First-principles data

With PBEsol ΔSCF on r2SCAN+rVV10 geometries, we obtain for an O atom (bonded to C and Al, and to Zn of the surface) of intact adsorbed AlMe2(OiPr) on bare amorphous InGaZnO4 (coverage 0.86 per nm²) (remark: not checked against measurements; one small patch, and a learned potential made the glass) an O 1s core-electron binding energy shift (ΔCEBE) from O bonded to both C and Al in an isolated (CH3)2AlOCH(CH3)2 molecule of 0.43 eV.